Calculated properties

Q: What does PBEsol give for Co2Pt3Ni3 (space group Pm)?
A: The V/N is 12.3 Å³/atom.